| crystal | space group | case | theory | result |
|---|---|---|---|---|
| trigonal Al6SbAs5 | P31m | (10-10) facet, film thickness 6.1 Å | PBE | ionization energy 5.1 eV |
| cubic K2TlIn | F-43m | (110) facet, film thickness 11.6 Å | PBE | γ_surf 0.2 J/m² |